Calculated properties

Compound; Symmetry; Theory; Density of states N(E) averaged over approximately EF ± 0.2 eV [states/eV per atom]
Y4N3; Pm-3m, no. 221; DFT-HSE06; 0.304